{"formula": "MnP-type FeAs", "case": "(001) face, 11.8 Å thin film", "xc": "r²SCAN", "remark": "not the ground state", "magnetic moment per atom [μ_B/atom]": 0.86}
{"formula": "intermetallic Hf2Mn3Fe", "sg": "P6_3/mmc, no. 194", "case": "(10-10) face, 8.3 Å thin film", "xc": "r²SCAN", "remark": "doubtful", "magnetic moment per atom [μ_B/atom]": 1.26}
{"formula": "intermetallic MnFeCo5", "sg": "P2/m, no. 10", "xc": "GGA-PBEsol", "remark": "doubtful", "magnetic moment per atom [μ_B/atom]": 1.10}
{"formula": "intermetallic Ti2Ag3AuGa2", "sg": "P4mm, no. 99", "xc": "GGA-PBEsol", "magnetic moment per atom [μ_B/atom]": 0.21}
{"formula": "Hf4Zr4Ir4CoNi3", "sg": "P-43m", "xc": "GGA-PBEsol", "magnetic moment per atom [μ_B/atom]": 0.05}
{"formula": "intermetallic Fe2PtNi", "sg": "I-4m2, no. 119", "case": "(100) face, 5.5 Å thin film", "xc": "HSEsol", "magnetic moment per atom [μ_B/atom]": 2.01}
{"formula": "intermetallic Fe2Pd3Ni", "sg": "C2/m, no. 12", "case": "(100) face, 3.9 Å thin film", "xc": "HSE", "magnetic moment per atom [μ_B/atom]": 1.44}
{"formula": "intermetallic Fe9AlGa2", "sg": "Immm, no. 71", "xc": "GGA-PBEsol", "magnetic moment per atom [μ_B/atom]": 1.46}
{"formula": "MnSn4Te2Se3", "sg": "Cm, no. 8", "xc": "r²SCAN0", "magnetic moment per atom [μ_B/atom]": 0.50}
{"formula": "intermetallic Pt2Ni5", "sg": "C2/m, no. 12", "case": "(001) face, 17.0 Å thin film", "xc": "r²SCAN", "magnetic moment per atom [μ_B/atom]": 0.69}
{"formula": "intermetallic W7Cr6", "sg": "R-3m, no. 166", "case": "(10-11) face, 4.1 Å thin film", "xc": "GGA-PBEsol", "magnetic moment per atom [μ_B/atom]": 0.27}
{"formula": "cobalt nickel oxide Co3NiO8", "sg": "R-3m, no. 166", "xc": "LDA", "magnetic moment per atom [μ_B/atom]": 0.18}
{"formula": "Ag2NiGaF8", "sg": "Cmmm", "case": "(010) surface, 11.1 Å film", "xc": "GGA-PBEsol", "magnetic moment per atom [μ_B/atom]": 0.11}
{"formula": "sodium uranium oxide Na2UO3", "sg": "C2/m, no. 12", "xc": "vdW-DF2", "magnetic moment per atom [μ_B/atom]": 0.33}
{"formula": "barium ytterbium nickel oxide BaYb2NiO5", "sg": "Immm, no. 71", "case": "(100) face, 5.5 Å thin film", "xc": "GGA-PBEsol", "remark": "doubtful: the cells may be in different spin or electronic states, so their differences needn't come from the stated change; 4f moments left out", "magnetic moment per atom [μ_B/atom]": 0.22}
{"formula": "iron cobalt silicide FeCoSi", "sg": "Pnma, no. 62", "xc": "r²SCAN", "magnetic moment per atom [μ_B/atom]": 1.14}
{"formula": "barium vanadium cobalt oxide BaV2CoO8", "sg": "P-3, no. 147", "case": "(10-10) face, 13.4 Å thin film", "xc": "HISS", "magnetic moment per atom [μ_B/atom]": 0.08}
{"formula": "iron nitride Fe8N", "case": "(101)-oriented film, about 8 Å thick, with aluminum in place of the outermost iron", "xc": "r²SCAN", "magnetic moment per atom [μ_B/atom]": 2.00}
{"formula": "intermetallic Fe3RhCo2", "sg": "P4/mmm, no. 123", "xc": "GGA-PBEsol", "magnetic moment per atom [μ_B/atom]": 2.16}
{"formula": "Ni5Ge", "sg": "C2/m", "case": "(100) surface, 7.4 Å film", "xc": "HSE", "remark": "doubtful: the run may have ended in a false, metastable or unconverged electronic or spin state", "magnetic moment per atom [μ_B/atom]": 0.62}
{"formula": "CoAl5", "sg": "P-3m1", "case": "(11-20) surface, 8.4 Å film", "xc": "v2-sregTM", "magnetic moment per atom [μ_B/atom]": 0.13}
{"formula": "intermetallic CoPd", "case": "(0001)-oriented film, ~8 Å thick ({111} of the parent cubic lattice), outermost Pd replaced by Ru", "xc": "GGA-PBEsol", "magnetic moment per atom [μ_B/atom]": 0.96}
{"formula": "intermetallic FePtNi4", "sg": "P2/m, no. 10", "xc": "HSE", "magnetic moment per atom [μ_B/atom]": 1.21}
{"formula": "intermetallic Fe4NiAl3", "sg": "Cmmm, no. 65", "xc": "GGA-PBEsol", "magnetic moment per atom [μ_B/atom]": 0.16}